{"compound": "the reaction Mo(N(CH3)2)2* + O* → Mo(CH3NCH2)(N(CH3)2)* + OH* on Mo(321)", "method": "RPBE//rev-vdW-DF2", "remark": "this method puts whole depositions too far uphill", "reaction energy with each species adsorbed separately [eV]": -0.24}
{"compound": "β-Si3N4(0001) with 6.0 Si-H/nm² and 6.0 NH/nm²", "system": "reaction aniline → NHPh* + H* (by N-H scission, opening one of the surface's Si-N bonds), in-plane cell area 1.50 nm²", "method": "HSE06-D3(BJ)//r²SCAN+rVV10", "remark": "not checked against measurements", "ΔE_rxn (separated reactants → adsorbed products) [eV]": 0.97}
{"compound": "Si(111) with one F on each top Si atom", "system": "etch step (*Si)3Si• + FNO(g) → (*Si)3SiF + NO(g) (the dangling bond taking F from FNO), 1.15 nm² slab cell", "method": "RPBE//r²SCAN+rVV10", "remark": "not checked against measurements", "overall reaction energy, separated reactants to separated products [eV]": -2.41, "ΔE from separated reactants to adsorbed products, prior to desorption [eV]": -2.39, "desorption energy of the product molecule [eV]": -0.01}
{"compound": "amorphous Ta2O5 with 4.7 OH/nm²", "system": "reaction [C4H9S]* + Ru(tmm)(CO)3 → [C4H9S]Ru(tmm)(CO)2* + CO (Ru(tmm)(CO)3 = tricarbonyl(trimethylenemethane)ruthenium) at a full inhibitor layer of butanethiol (bound by BuSH + OH* → C4H9S* + H2O; 3.1 per nm²), in-plane cell area 1.27 nm²", "method": "rev-vdW-DF2//r²SCAN+rVV10", "remark": "not checked against measurements; one patch of a glass that a learned potential made; the slab has a lower form", "ΔE_rxn (separated reactants → adsorbed products) [eV]": 1.10, "overall reaction energy, separated reactants to separated products [eV]": 1.15}
{"compound": "CH2OH* → CH2* + OH* on the Si-terminated C49-TiSi2(021) surface (a < c < b)", "method": "optB88-vdW//rev-vdW-DF2", "remark": "not checked against measurements", "reaction energy with each species adsorbed separately [eV]": -1.25}
{"compound": "H-elimination step cyclo[C(CH2CH3)(O)CCCHCH]* → cyclo[C(CH2CH3)(O)CCCCH]* + H* on an Ru(10-15) slab", "method": "r²SCAN+rVV10//rev-vdW-DF2", "remark": "not checked against measurements", "reaction energy with each species adsorbed separately [eV]": -0.01}
{"compound": "Al(C2H5)3(ads) + TiF4(ads) → Al(C2H5)3F(ads) + TiF3(ads) on Al-terminated γ-TiAl(110)", "method": "r²SCAN+rVV10//rev-vdW-DF2", "remark": "this method puts whole depositions too far uphill; the energy of spin polarization is rev-vdW-DF2's; the slab's lower magnetic state isn't used", "reaction energy with each species adsorbed separately [eV]": 0.76}
{"compound": "amorphous SiO2 with 4.1 OH/nm²", "system": "reaction O-SiH(NMe2)2* → O-SiH(NMeCH2)* + HNMe2 (hydrogen transfer between ligands; following O-H* + SiH(NMe2)3 → O-SiH(NMe2)2* + HNMe2; the grafted Si is bonded to one O of the surface), in-plane supercell area 1.45 nm²", "method": "ωB97M-V//r²SCAN+rVV10 with a CCSD(T) cluster correction", "remark": "not checked against measurements; one patch of a glass that a learned potential made; other bonds change too", "reaction energy to the separated products [eV]": 2.97, "reaction energy with products still adsorbed [eV]": 1.52, "desorption energy E_des (gaseous product) [eV]": 1.44}